{"compound": "orthorhombic palladium monosilicide", "system": "Ge_Si center, substitution level 1/16", "method": "HSE06 hybrid DFT", "D(E) averaged from about 0.4 eV below to about 0.4 eV above E_F [states/eV per atom]": 0.223}
{"compound": "B11 TiAu", "space_group": "P4/nmm, No. 129", "system": "Pb_Ti center, substitution level 1/16", "method": "DFT (PBEsol)", "D(E) averaged from about 0.4 eV below to about 0.4 eV above E_F [states/eV per atom]": 0.616}
{"compound": "Fe6Ga2Al", "space_group": "C2/m", "system": "neutral Al-on-Ga antisite, 27-atom cell", "method": "DFT (PBEsol)", "D(E) averaged from about 0.4 eV below to about 0.4 eV above E_F [states/eV per atom]": 0.702, "near-E_F spin polarization [%]": -25.57, "total spin magnetic moment of the cell [Bohr magnetons]": 39.27, "maximum local spin moment [Bohr magnetons]": 2.300}
{"compound": "MnFe₁₄Co", "space_group": "Cmmm, No. 65", "system": "neutral V_Fe center (site 2 of 6), simulation box of 32 atoms", "method": "N12", "D(E) averaged from about 0.4 eV below to about 0.4 eV above E_F [states/eV per atom]": 1.099, "near-E_F spin polarization [%]": 20.78, "total spin magnetic moment of the cell [Bohr magnetons]": 64.6, "maximum local spin moment [Bohr magnetons]": 2.279}
{"compound": "Ca₂NbPt₃Ge₄", "space_group": "P4̄m2, No. 115", "method": "optB88-vdW", "D(E) averaged from about 0.4 eV below to about 0.4 eV above E_F [states/eV per atom]": 0.467}
{"compound": "WMo₂SnS₈", "space_group": "P3m1, No. 156", "system": "neutral S_Mo center (site 1 of 2), simulation box of 36 atoms", "method": "HSE06 hybrid DFT", "D(E) averaged from about 0.4 eV below to about 0.4 eV above E_F [states/eV per atom]": 0.061}
{"compound": "HfPt₅Al", "space_group": "P4/mmm, No. 123", "method": "r2SCAN meta-GGA", "D(E) averaged from about 0.4 eV below to about 0.4 eV above E_F [states/eV per atom]": 0.324}
{"compound": "2H-niobium diselenide", "system": "Pt_Nb center, substitution level 1/8", "method": "r2SCAN+D3(BJ)", "remark": "doubtful: the average over energy may be far from the value at the Fermi level itself, and can even change the other way", "D(E) averaged from about 0.4 eV below to about 0.4 eV above E_F [states/eV per atom]": 0.443}